DFT results

Fe9Ge in C2/m, monoclinic, double counting: fixed, bands: pbesol, kelvin: 600 by PBEsol+DMFT at 600 K with a fixed double counting, paramagnetic => DMFT bandgap Eg in the PM phase 0.0 eV, largest long-lived local moment along one axis in paramagnetic DMFT 2.23 μ_B, largest single-axis instantaneous local moment from dynamical mean-field theory 2.56 μ_B